1. decomposition of adsorbed SiCl₃I to adsorbed SiCl₃ and adsorbed I on silicon-terminated HfSi(210) (indexed with b < c < a): optB88-vdW//rev-vdW-DF2 (remark: the same calculation in rev-vdW-DF2 missed its lab check; the barrier may be too low, as DFT didn't follow the whole path; it probably has a faster way to split) ETS relative to the gas-phase reactant -2.10 eV